First-principles data

With GGA-PBE, we obtain for PdW2NbSi5 [Cm] (fixed NbW2GeSi5 cell) an electronic density of states near the Fermi level (within about 0.2 eV) of 0.471 states/eV per atom.